r2SCAN run on Cr6YGe6 [P6/mmm], (10-11) face, d_slab = 3.9 Å finished: avg. NN distance r_NN = 2.329 Å, film thickness t from the outermost nuclear positions = 4.753 Å, shortest interatomic contact = 2.114 Å
r2SCAN run on SnGa2Ag9 [P4/mmm], neutral Ga-site vacancy, 24-atom simulation cell, with respect to the elemental phases (remark: doubtful) finished: formation energy E_f = 0.41 eV
LDA run on Ag6Rh2ScMg7 [I4mm] finished: theoretical VBM–CBM gap = 0.00 eV
PBEsol run on Ga5Co2Ba [Immm] finished: cell volume per atom = 17.9 Å3/atom
r2SCAN run on perovskite SnCdO3, Sn-site Ta, Ta doping level: 12.5% finished: unit-cell edge length a = 5.616 Å, length of lattice vector b = 7.924 Å, c = 5.493 Å, average bond length at the dopant site (6 nearest neighbors) = 2.002 Å, volume change per atom = 0.849 %
PBEsol run on Pd3ZnIn2 [P4/mmm] finished: lowest zone-center optical phonon frequency (negative if imaginary) = 74.23 1/cm
MACE-MPA-0 (machine-learned potential) run on ordered CdS0.75Se0.25 [Pmn2_1], (010) face, d_slab = 14.4 Å finished: γ_surf = 0.27 J/m^2
r2SCAN run on ordered Ga0.8Al0.2Sb [I-4m2], neutral Al-site vacancy, 50-atom simulation cell, with respect to the elemental phases finished: formation energy E_f = 2.78 eV
HSEsol run on Pd2BaSb2, (100)-oriented slab, ~7 Å thick finished: theoretical VBM–CBM gap = 0.00 eV
PET-OMat-S (machine-learned potential) run on ordered Cd0.5Zn0.5S0.5Se0.5 [Pmn2_1] finished: formation energy per atom = -0.69 eV/atom
PBEsol run on CoHfSi [Pnma], (010) face, d_slab = 7.6 Å finished: DOS within ~0.2 eV of E_F = 0.761 states/eV per atom
PET-OMat-S (machine-learned potential) run on Rh6Ni5Pt3 [Amm2] finished: formation energy per atom = -0.01 eV/atom
r2SCAN run on In5Y4Ba [P4/mmm], (110) face, d_slab = 5.3 Å finished: avg. NN distance r_NN = 3.243 Å, film thickness t from the outermost nuclear positions = 3.518 Å, shortest interatomic contact = 3.139 Å
PET-OMat-S (machine-learned potential) run on VSiGe [P3112] finished: Hill shear modulus = 113.3 GPa, polycrystalline Young's modulus (Hill) = 273.2 GPa, highest phonon frequency at q = 0 for the cell used in the calculation = 357.4 1/cm, energy of mixing ΔE_mix (reference states: VSi2 and VGe2, both in space group P6422) = 40.50 meV/atom, ν_H = 0.206, longitudinal wave velocity of the polycrystalline aggregate = 7.083 km/s
r2SCAN+D3(BJ) run on V2WTaS8 [P-6m2], S-site N (site 4 of 4), 1-in-24 replacement finished: DOS within ~0.4 eV of E_F = 0.261 states/eV per atom, degree of spin polarisation around E_F = -18.44 %, total spin moment per cell = 8.024 μ_B, highest spin moment of any atom = 1.090 μ_B
PBEsol run on Pt2V3Nb3 [R32], (10-10) face, d_slab = 6.1 Å finished: γ_surf = 2.83 J/m^2
SCAN+rVV10 run on GaIrY [Pnma], (001) face, d_slab = 15.4 Å finished: DOS within ~0.2 eV of E_F = 0.625 states/eV per atom
r2SCAN run on In2VZr3C2 [P3m1], (11-20) face, d_slab = 4.9 Å finished: avg. NN distance r_NN = 2.319 Å, film thickness t from the outermost nuclear positions = 3.290 Å, shortest interatomic contact = 1.953 Å
r2SCAN run on GaCo3Mg2 [R-3m], Co-site Fe, 1-in-12 replacement finished: DOS within ~0.4 eV of E_F = 0.458 states/eV per atom, degree of spin polarisation around E_F = -29.89 %, total spin moment per cell = 17.77 μ_B, highest spin moment of any atom = 2.632 μ_B
r2SCAN run on Rh4FeZrMg2 [P4/mmm] finished: DOS within ~0.4 eV of E_F = 0.259 states/eV per atom, degree of spin polarisation around E_F = 3.21 %, highest spin moment of any atom = 3.427 μ_B
LDA run on GeS2 [Fdd2] finished: theoretical widest band gap in the vicinity of the Fermi level = 2.177 eV, theoretical energy separation between the highest filled and lowest empty states = 2.177 eV [experiment: GeS2 (phase not stated): band gap = 3.4 eV]
OFR2 run on Ru3BiO6 [R3], neutral O-site vacancy (4-fold site), 30 atoms/cell finished: DOS within ~0.4 eV of E_F = 0.653 states/eV per atom
PBEsol+SOC run on Ni2W [P6/mmm], (10-10) face, d_slab = 14.0 Å finished: theoretical VBM–CBM gap = 0.00 eV
PBEsol run on Zr4RhGa [I422] finished: bulk modulus = 130 GPa
HSE06 run on AlGaInSb3 [P3m1], Al-site Si (site 2 of 2), Si doping level: 12.5% finished: theoretical energy separation between the highest filled and lowest empty states = 0.000 eV, theoretical widest band gap in the vicinity of the Fermi level = 0.261 eV
PBEsol0 run on ZrMgK2Se4 [P2/m] finished: theoretical VBM–CBM gap = 2.28 eV
PET-OMat-S (machine-learned potential) run on CuCo6Ti5 [Immm] (remark: without LO-TO splitting) finished: ω_max(Γ) = 296 1/cm
PBEsol run on Ir2Fe [P-3m1], (11-20) face, d_slab = 4.0 Å finished: γ_surf = 3.15 J/m^2
PBE0 run on In6N4PAs [P3m1], neutral P on the In site (site 2 of 6), 36 atoms/cell finished: highest spin moment of any atom = 0.000 μ_B
PBEsol run on Ti2As [P31m], neutral Ti vacancy (12-fold site), 54-atom cell, As-rich finished: formation energy E_f = -0.79 eV
PBEsol run on Sn5GaMg4 [P4/mmm] finished: cell volume per atom = 23.1 Å3/atom
r2SCAN run on V3Mo2Rh [P4/mmm], (110) surface, 8.6 Å film finished: vacuum work function = 4.69 eV